Simulation summary

[HSE06 hybrid DFT] intermetallic Zr5InPb3 [P6_3/mcm], Sn substitutional on In (Sn_In), on 1 of 4 sublattice sites: substitutional energy = -0.58 eV
[DFT (PBEsol)] plutonium iridium silicide PuIr2Si2 [P4/nmm], (100) facet, 4.1 Å thick film (remark: not the ground state): mean NN distance = 2.458 Å, extent of the slab's atomic coordinates along the surface normal = 2.462 Å, shortest nearest-neighbor distance = 2.341 Å
[DFT (PBEsol)] strontium platinum silicide SrPt3Si2 [P6/mmm], Sn substitutional on Si (Sn_Si), on 1 of 12 sublattice sites: substitutional energy = 0.78 eV
[r2SCAN meta-GGA] cobalt platinum germanide CoPtGe4 [R-3m], (11-20) facet, 6.1 Å thick film: mean NN distance = 2.397 Å, extent of the slab's atomic coordinates along the surface normal = 4.216 Å, shortest nearest-neighbor distance = 2.353 Å
[BEEF-vdW] magnesium manganese chloride MgMn2Cl6 [C2/m], neutral vacancy on the Cl sublattice (V_Cl) (next to 3 Mn), 36-atom supercell, referenced to the pure elements (remark: not the ground state; doubtful: it includes the strain energy of another functional's geometry): defect formation enthalpy ΔHf = 3.29 eV
[DFT (PBEsol)] intermetallic Ir9FeSn8 [C2/m], two dopants in close proximity: near-Fermi-level density of states (DOS, window half-width ≈ 0.4 eV) = 0.517 states/eV per atom, spin polarization ratio near the Fermi energy = -3.43 %, cell spin magnetic moment = 7.238 μ_B, largest local spin magnetic moment μ_spin = 3.005 μ_B, E(pair) − E(isolated defects) = -0.142 eV
[TASK] intermetallic ScAgSn [P6_3mc]: near-Fermi-level density of states (DOS, window half-width ≈ 0.2 eV) = 0.167 states/eV per atom
[r2SCAN meta-GGA] Sr2CuO2ClI (100) surface [I4mm], 7.9 Å thick film: surface energy σ = 0.74 J/m^2
[r2SCAN meta-GGA] intermetallic TaAu5 (010) surface [Amm2], 4.2 Å thick film: surface energy σ = 1.26 J/m^2
[rev-vdW-DF2] ordered In0.75Ga0.25Se [Pm], free-standing 2D crystal, 1-layer slab: electron effective mass = 0.17 mₑ
[r2SCAN meta-GGA] TiIn [Pmma]: E_form = -0.18 eV/atom
[HSEsol] intermetallic MgAg8Sn2 (001) surface [C2/m], 12.7 Å thick film: near-Fermi-level density of states (DOS, window half-width ≈ 0.2 eV) = 0.295 states/eV per atom
[DFT-LDA] nickel monoboride [Cmcm], C substitutional on B (C_B), x_C = 25%: near-Fermi-level density of states (DOS, window half-width ≈ 0.4 eV) = 0.434 states/eV per atom
[DFT-LDA] ordered WGe0.2Si1.8 [I4mm]: near-Fermi-level density of states (DOS, window half-width ≈ 0.4 eV) = 0.141 states/eV per atom
[r2SCAN meta-GGA] zirconium niobium carbide ZrNb3C3 [R3m], (11-20) facet, 4.7 Å thick film: mean NN distance = 2.088 Å, extent of the slab's atomic coordinates along the surface normal = 3.427 Å, shortest nearest-neighbor distance = 1.996 Å
[r2SCAN meta-GGA] intermetallic WNi2 (110) surface [Immm], 10.6 Å thick film: surface energy σ = 2.64 J/m^2